Calculated properties

DFT-r2SCAN run on L21 Co2NbAl finished: Co 3d contribution to N(E_F) in states per eV per Co atom = 0.16, Nb 4d contribution to N(E_F) in states per eV per Nb atom = 0.33, Al 3p contribution to N(E_F) in states per eV per Al atom = 0.11
DFT-r2SCAN run on rhombohedral NiIr4 (R-3m) finished: Ni 3d contribution to N(E_F) in states per eV per Ni atom = 1.33, Ir 5d contribution to N(E_F) in states per eV per Ir atom = 0.89